{"compound": "single Na atom on free-standing ML 1H-TaS2 with one empty S column", "method": "RPBE on rev-vdW-DF2 geometries", "remark": "not checked against measurements", "barrier to pass through the sheet from where it lands [eV]": 3.23}
{"compound": "a-Si3N4 surface bearing 4.3 NH2 groups and 4.3 NH groups per nm²", "system": "tris(acetylacetonato)ruthenium adsorbed, slab cell with a surface area of 2.33 nm²", "method": "transition-state theory on rev-vdW-DF2//r²SCAN+rVV10", "remark": "not checked against measurements; one patch of a glass that a learned potential made; the slab has a lower form", "Arrhenius activation energy of molecular desorption (250 °C) [eV]": 0.88, "log10 of the rate constant of molecular desorption in s⁻¹ (150 °C)": 9.8, "log10 of the rate constant of molecular desorption in s⁻¹ (250 °C)": 11.8}
{"compound": "aqueous oxidation of the Si-Si bond of SiH-Si under the dimer of a nine-atom cage cut from Si(100) and capped with H (a cluster model of silicon) by H2O2", "system": "3 extra explicit H2O, [etchant] = 1 M, multistep oxidation pathway", "method": "ωB97M-V/SMD//B3LYP-D4", "remark": "this method missed its lab check; in ωB97M-V/SMD it lies below a neighboring minimum, so is no barrier from that side", "Gibbs energy of the first transition state relative to the separated reactants (Si-O forms and 2 H transfers, 25 °C) [kJ/mol]": 95.6}
{"compound": "SiH3SiH2 adsorbed on Mo(110) precovered with 5.3 Cl per nm²", "system": "1.12 nm² cell", "method": "optB88-vdW//rev-vdW-DF2", "remark": "the same calculation in rev-vdW-DF2 missed its lab check on clean surfaces; the layer rearranges into a higher form than its reference, and a lower one may exist; an adsorbate has partly split; an adsorbed state may be short-lived", "formation energy (against SiH4(g) and H2(g)) [eV]": -1.55, "change in adsorption energy from the clean surface (positive if weaker) [eV]": 0.54}
{"compound": "Ca4Pd4Si3", "space_group": "C2/c, no. 15", "system": "r²SCAN geometry, b < c < a setting", "method": "HSE06 + Boltzmann transport with a constant mean free path", "remark": "not checked against measurements", "transverse orbital magnetoresistance Δρ/ρ (averaged over three axes, with field times mean free path at 100 T nm) [%]": 5.1, "transverse orbital magnetoresistance Δρ/ρ (averaged over three axes, with field times mean free path at 1000 T nm) [%]": 120, "longitudinal orbital magnetoresistance Δρ/ρ (averaged over three axes, with field times mean free path at 100 T nm) [%]": 2.9, "longitudinal orbital magnetoresistance Δρ/ρ (averaged over three axes, with field times mean free path at 1000 T nm) [%]": 48}
{"compound": "Cu", "space_group": "Fm-3m", "system": "interstitial He, another low site, He next to 6 Cu, 1.79 Å from the nearest ideal Cu site", "method": "PBEsol on rescaled r²SCAN geometries", "remark": "not checked against measurements", "relative energy (above r2SCAN's most stable site, which has He next to 4 Cu; without zero-point energy) [eV]": 0.02}
{"compound": "amorphous indium gallium zinc oxide with an atomic ratio of In:Ga:Zn = 1:2:1", "system": "Ga atom (neighbours O at 1.81, 1.82 and 1.90 Å; nearest metal Zn at 2.78 Å; 1.78 Å from the defect) with the most spin in its sphere at an O vacancy (charge +1; the missing O was bonded to 1 In, 2 Ga and 1 Zn; nearest metals Ga at 1.8 Å, In at 1.9 Å, Ga at 2.1 Å, Zn at 2.5 Å and Zn at 3.5 Å)", "method": "LAK on r²SCAN geometries", "remark": "a learned potential made the glass; this form is never the stable one in HSE06", "net s spin on the atom (in its PAW sphere) [electrons]": 0.053, "net p spin on the atom (in its PAW sphere) [electrons]": 0.090, "net d spin on the atom (in its PAW sphere) [electrons]": 0.018}
{"compound": "silicon dangling bond back-bonded to three silicon atoms near the interface of SiO2 with Si(001) (model #3)", "system": "at a depth of 0.9 Å in the Si from interface 2", "method": "HISS", "remark": "one site in one model; one charge is only metastable; the same calculation in HSE06 failed its lab check", "transition level above valence band of Si (+1/0) [eV]": -0.02}
{"compound": "amorphous TiO2 surface with an OH density of 4.1 nm⁻²", "system": "TiCl4 adsorbed on a full inhibitor layer of bis(dimethylamino)dimethylsilane (bound by SiMe2(NMe2)2 + H* → SiC4H12N* + C2H7N; 2.0 per nm²), slab cell with a surface area of 1.46 nm²", "method": "transition-state theory on optB88-vdW//r²SCAN+rVV10", "remark": "not checked against measurements; one patch of a glass that a learned potential made; with estimated vibrations", "Arrhenius activation energy of molecular desorption (250 °C) [eV]": 0.63, "log10 of the rate constant of molecular desorption in s⁻¹ (150 °C)": 8.6, "log10 of the rate constant of molecular desorption in s⁻¹ (250 °C)": 10.1, "log10 of the rate constant of molecular desorption in s⁻¹ (350 °C)": 11.1}
{"compound": "2H-MoS2 (P63/mmc) with Re on 12.5% of the Mo sites (2.3×10²¹ cm⁻³)", "system": "bulk layered crystal, periodic array of neutral dopants, at the undoped r2SCAN+rVV10 lattice, no spin-orbit coupling", "method": "LAK on r²SCAN+rVV10 geometries", "remark": "not checked against measurements", "share of the conduction band edge on Re [%]": 15, "spin splitting of the conduction band edge (minority minus majority) [eV]": 0.116}
{"compound": "bare Co(0001)", "system": "reaction Ru(tmm)(CO)3 → Ru(tmm)(CO)2* + CO* (Ru(tmm)(CO)3 = tricarbonyl(trimethylenemethane)ruthenium) at a full inhibitor layer of acetylacetone (enol) (bound by Hacac → C5H7O2* + ½ H2; 2.7 per nm²), less one molecule per cell,, 1.47 nm² cell", "method": "r²SCAN+rVV10", "remark": "not checked against measurements; a higher saddle may lie on the way; from a constrained structure, not a true saddle", "transition-state energy (relative to the separated reactants) [eV]": -1.49, "activation barrier (from the adsorbed state) [eV]": 0.56, "shift of the transition-state energy by the inhibitor (inhibited less uninhibited surface, each at its best site) [eV]": 1.19}
{"compound": "methylated amorphous SiO2 with 2.8 × 10¹⁴ Si-CH3/cm² and 1.4 × 10¹⁴ OH/cm² (SiOCH model)", "system": "reaction O-H* + HfCl4 → O-HfCl3* + HCl at a full inhibitor layer of (dimethylamino)trimethylsilane (bound by SiMe3(NMe2) + H* → SiC3H9* + C2H7N; 0.7 per nm²), slab cell with a surface area of 1.45 nm²", "method": "ωB97M-V//r²SCAN+rVV10", "remark": "not checked against measurements; one patch of a glass that a learned potential made; the slab may have a lower form", "transition-state energy (relative to the separated reactants) [eV]": 0.24, "activation barrier (from the adsorbed state) [eV]": 0.74, "shift of the transition-state energy by the inhibitor (inhibited less uninhibited surface, each at its best site) [eV]": 0.46, "reaction energy (from the separated reactants to the adsorbed products) [eV]": -0.15, "reaction energy (from the separated reactants to the separated products) [eV]": 0.20}
{"compound": "O_i in a-In-Zn-O (In:Zn = 2:1)", "system": "at a site where it rests at charge 0 as a peroxide ion, with O bonded to In at 2.20 Å, In at 2.26 Å, and O bonded to In at 2.18 Å, In at 2.26 Å, In at 2.31 Å, Fermi level at the conduction band minimum, against ½O2", "method": "HSE06 (relaxed in HSE06)", "remark": "a learned potential made the glass; not checked against measurements, and a related check on crystals missed; one site in one model; the glass itself moved as HSE06 relaxed it", "formation energy (charge 0) [eV]": 0.82}
{"compound": "splitting of chemisorbed HCO into adsorbed CO and a hydrogen adatom on Si-terminated Mo3Si(110)", "method": "harmonic transition-state theory on RPBE//rev-vdW-DF2", "remark": "the saddle is mainly another motion than the bond's breaking", "log10 of the forward rate constant in s⁻¹ (200 °C)": 11.4, "log10 of the forward rate constant in s⁻¹ (300 °C)": 11.9, "log10 of the forward rate constant in s⁻¹ (400 °C)": 12.2, "log10 of the backward rate constant in s⁻¹ (300 °C, per site at unit coverages)": 4.3}
{"compound": "aqueous half-reaction [MoOCl2(OH)(H2O)2] + H⁺ + e⁻ ⇌ [MoOCl2(H2O)3]", "method": "PBE0-D3(BJ)/SMD//B3LYP-D4 with no outer waters", "remark": "the same calculation in ωB97M-V/SMD missed its lab check; the method's mean absolute error on like measurements is 0.38 V", "standard reduction potential vs SHE [V]": -0.22}
{"compound": "HfO2 in the polar orthorhombic Pca2_1 structure with La replacing 12.5% and Ti replacing 6.25% of the cations, charge-balanced by vacancies on 3.12% of the O sites", "system": "fully relaxed, one Hf26La4Ti2O62 special quasirandom structure (SQS), single-domain, x_1 along the long axis and x_3 along P, with P referenced to fluorite", "method": "r²SCAN+rVV10", "remark": "the polar phase is strongly distorted", "clamped-ion elastic constant C33 [GPa]": 423}